Calculated properties

Within transition-state theory on r²SCAN+rVV10, the reaction C6H6N* + H2O → aniline + OH* at a full inhibitor layer of aniline (bound by aniline → C6H6N* + ½ H2; 5.4 per nm²) on bare copper(111) (1.48 nm² supercell, gas pressure 10 Pa) (remark: this method missed its lab check on layers' densities and losses; the loss may only thin the layer; the reference surface relaxed to a lower form) is found to have a log10 of the net rate per site in s⁻¹ at 150 °C, ignoring competing reactions of -0.3, a log10 of the net rate per site in s⁻¹ at 250 °C, ignoring competing reactions of -0.1, a log10 of the net rate per site in s⁻¹ at 350 °C, ignoring competing reactions of 0.0 and a log10 of the net rate per site in s⁻¹ at 450 °C, ignoring competing reactions of 0.1. The reaction [C5H7O2]* + Hf(NMe2)4 → NMe2* + [C5H7O2]Hf(NMe2)3* (Hf(NMe2)4 = tetrakis(dimethylamido)hafnium) at a full inhibitor layer of acetylacetone (enol) (bound by Hacac → C5H7O2* + ½ H2; 3.4 per nm²), less one molecule per cell, on clean (100)-oriented TiN surface (1.78 nm² supercell, gas pressure 10 Pa) was studied in transition-state theory on rev-vdW-DF2//r²SCAN+rVV10 (remark: not checked against measurements; other bonds change too; the product can fall back, so it assumes a further step that takes 1 s; with estimated vibrations), where its log10 of the net rate per site in s⁻¹ at 150 °C, ignoring competing reactions equals -22.8, its log10 of the net rate per site in s⁻¹ at 250 °C, ignoring competing reactions equals -21.5 and its log10 of the net rate per site in s⁻¹ at 350 °C, ignoring competing reactions equals -21.3. Within transition-state theory on r²SCAN+rVV10, the reaction C5H7O2* + H2O → Hacac + OH* at a full inhibitor layer of acetylacetone (enol) (bound by Hacac → C5H7O2* + ½ H2; 2.5 per nm²) on bare ruthenium(0001) (1.57 nm² supercell, gas pressure 10 Pa) (remark: this method missed its lab check on layers' densities and losses; a higher saddle may lie on the way; the loss may only thin the layer) is found to have a log10 of the net rate per site in s⁻¹ at 150 °C, ignoring competing reactions of -6.2, a log10 of the net rate per site in s⁻¹ at 250 °C, ignoring competing reactions of -3.4, a log10 of the net rate per site in s⁻¹ at 350 °C, ignoring competing reactions of -1.5 and a log10 of the net rate per site in s⁻¹ at 450 °C, ignoring competing reactions of -0.6. Within transition-state theory on rev-vdW-DF2//r²SCAN+rVV10, the reaction [C4H9O3P]H* + Hf(NMe2)4 → [C4H9O3P]Hf(NMe2)3* + HNMe2 (Hf(NMe2)4 = tetrakis(dimethylamido)hafnium) at a full inhibitor layer of butylphosphonic acid (bound by BuPO3H2 → PC4H10O3* + ½ H2; 5.9 per nm²), less one molecule per cell, on bare molybdenum(110) (1.54 nm² supercell, gas pressure 10 Pa) (remark: not checked against measurements; a structure isn't fully relaxed; from a constrained structure, not a true saddle; the final products' energy is unknown; the reference layer relaxed to a lower form; with estimated vibrations) is found to have a log10 of the net rate per site in s⁻¹ at 150 °C, ignoring competing reactions of -49.2, a log10 of the net rate per site in s⁻¹ at 250 °C, ignoring competing reactions of -41.0 and a log10 of the net rate per site in s⁻¹ at 350 °C, ignoring competing reactions of -35.4. Within transition-state theory on ωB97M-V//r²SCAN+rVV10, the reaction O-H* + Mo(MeCp)(CO)2(NO) → O-Mo(CO)2(NO)* + MeCpH (Mo(MeCp)(CO)2(NO) = dicarbonyl(methylcyclopentadienyl)(nitrosyl)molybdenum) on amorphous SiO₂ with 4.1 OH/nm² (1.45 nm² supercell, gas pressure 10 Pa) (remark: r2SCAN+rVV10 missed its lab check on sticking probabilities; one patch of a glass that a learned potential made; the slab has a lower form) is found to have a log10 of the net rate per site in s⁻¹ at 150 °C, ignoring competing reactions of -10.8, a log10 of the net rate per site in s⁻¹ at 250 °C, ignoring competing reactions of -8.8, a log10 of the net rate per site in s⁻¹ at 350 °C, ignoring competing reactions of -7.5 and a log10 of the net rate per site in s⁻¹ at 450 °C, ignoring competing reactions of -6.6. Within transition-state theory on r²SCAN+rVV10, the reaction N-H* + AlMe2(OiPr) → N-AlMe2* + iPrOH (AlMe2(OiPr) = isopropoxodimethylaluminium) on amorphous Si3N4 with 4.3 NH2 and 4.3 NH per nm² (1.16 nm² cell, gas at 10 Pa) (remark: this method missed its lab check on sticking probabilities; a lower path may exist; its edge-sharing tetrahedra may be unusually reactive; one patch of a glass that a learned potential made; the slab has a lower form) is found to have a log10 of the net rate per site in s⁻¹ at 150 °C, ignoring competing reactions of 3.4, a log10 of the net rate per site in s⁻¹ at 250 °C, ignoring competing reactions of 4.3, a log10 of the net rate per site in s⁻¹ at 350 °C, ignoring competing reactions of 4.3 and a log10 of the net rate per site in s⁻¹ at 450 °C, ignoring competing reactions of 4.2. Within transition-state theory on optB88-vdW//r²SCAN+rVV10, the reaction SiH2(NEt2)2 → SiH2(NEt2)* + NEt2* (SiH2(NEt2)2 = bis(diethylamino)silane) at a full inhibitor layer of (dimethylamino)trimethylsilane (bound by SiMe3(NMe2) → SiC5H14N* + ½ H2; 2.0 per nm²) on bare W(110) (1.48 nm² cell, gas at 10 Pa) (remark: not checked against measurements; from a constrained structure, not a true saddle; other bonds change too; the inhibitors move aside, over an unknown barrier; the top may be a constrained point on the way into the layer; with estimated vibrations) is found to have a log10 of the net rate per site in s⁻¹ at 150 °C, ignoring competing reactions of -4.4, a log10 of the net rate per site in s⁻¹ at 250 °C, ignoring competing reactions of -4.5 and a log10 of the net rate per site in s⁻¹ at 350 °C, ignoring competing reactions of -6.1. The reaction O-H* + HfCl4 → O-HfCl3* + HCl at a full inhibitor layer of bis(dimethylamino)dimethylsilane (bound by SiMe2(NMe2)2 + H* → SiC4H12N* + C2H7N; 2.3 per nm²) on hydroxylated m-ZrO₂(1̄11) surface (4.5 bridging OH/nm²) (1.33 nm² supercell, gas pressure 10 Pa) was studied in transition-state theory on HSE06-D3(BJ)//r²SCAN+rVV10 (remark: not checked against measurements; a higher saddle may lie on the way; from a constrained structure, not a true saddle; other bonds change too; the reference layer relaxed to a lower form; the true top may be higher; with estimated vibrations), where its log10 of the net rate per site in s⁻¹ at 150 °C, ignoring competing reactions equals -26.5, its log10 of the net rate per site in s⁻¹ at 250 °C, ignoring competing reactions equals -21.5 and its log10 of the net rate per site in s⁻¹ at 350 °C, ignoring competing reactions equals -18.1. The reaction O-H* + Ru(EtCp)2 → O-Ru(EtCp)* + EtCpH (Ru(EtCp)2 = bis(ethylcyclopentadienyl)ruthenium) at a full inhibitor layer of bis(dimethylamino)dimethylsilane (bound by SiMe2(NMe2)2 + H* → SiC4H12N* + C2H7N; 1.7 per nm²) on amorphous HfO₂ with 6.7 OH/nm² (1.19 nm² supercell, gas pressure 10 Pa) was studied in transition-state theory on ωB97M-V//r²SCAN+rVV10 (remark: not checked against measurements; a surface atom is drawn up, over an unknown barrier; an unconfirmed saddle; one patch of a glass that a learned potential made; the separated products may be too high; with estimated vibrations), where its log10 of the net rate per site in s⁻¹ at 150 °C, ignoring competing reactions equals -42.1, its log10 of the net rate per site in s⁻¹ at 250 °C, ignoring competing reactions equals -34.4 and its log10 of the net rate per site in s⁻¹ at 350 °C, ignoring competing reactions equals -29.2. Within transition-state theory on ωB97M-V//r²SCAN+rVV10, the reaction [C5H7O2]* + Hf(NMe2)4 → NMe2* + [C5H7O2]Hf(NMe2)3* (Hf(NMe2)4 = tetrakis(dimethylamido)hafnium) at a full inhibitor layer of acetylacetone (enol) (bound by Hacac + OH* → C5H7O2* + H2O; 3.6 per nm²) on amorphous Al₂O₃ with 7.2 OH/nm² (1.11 nm² supercell, gas pressure 10 Pa) (remark: not checked against measurements; a higher saddle may lie on the way; from a constrained structure, not a true saddle; one patch of a glass that a learned potential made; the product can fall back, so it assumes a further step that takes 1 s; the slab has a lower form; with estimated vibrations) is found to have a log10 of the net rate per site in s⁻¹ at 150 °C, ignoring competing reactions of -20.0, a log10 of the net rate per site in s⁻¹ at 250 °C, ignoring competing reactions of -19.7 and a log10 of the net rate per site in s⁻¹ at 350 °C, ignoring competing reactions of -19.5. The reaction Ru(EtCp)(dmpd) → C14H19Ru* + H* (by C-H scission; Ru(EtCp)(dmpd) = (2,4-dimethylpentadienyl)(ethylcyclopentadienyl)ruthenium) on Cu₂O(100) surface bearing 5.6 bridging OH groups per nm², representing the native oxide of copper (1.43 nm² supercell, gas pressure 10 Pa) was studied in transition-state theory on HSE06-D3(BJ)//r²SCAN+rVV10 (remark: r2SCAN+rVV10 missed its lab check on sticking probabilities; a by-product's leaving isn't counted; crowded by its periodic images; the product can fall back, so it assumes a further step that takes 1 s; with estimated vibrations), where its log10 of the net rate per site in s⁻¹ at 150 °C, ignoring competing reactions equals -15.7, its log10 of the net rate per site in s⁻¹ at 250 °C, ignoring competing reactions equals -15.2, its log10 of the net rate per site in s⁻¹ at 350 °C, ignoring competing reactions equals -15.2 and its log10 of the net rate per site in s⁻¹ at 450 °C, ignoring competing reactions equals -15.1.